{"compound": "low-density a-InGaZnO4 (ρ = 5.53 g/cm³)", "system": "O atom (bonded to 1 In, 1 Ga and 1 Zn; 3.26 Å from the defect) at an O vacancy (charge +2; the missing O was bonded to 1 In, 1 Ga and 1 Zn; nearest metals Zn at 2.4 Å, In at 2.5 Å, Ga at 2.7 Å, Zn at 3.0 Å and In at 3.2 Å)", "method": "HSE06 on r²SCAN geometries", "remark": "such values missed their lab check; a learned potential made the glass", "¹⁷O quadrupole coupling constant (C_Q) [MHz]": 5.82}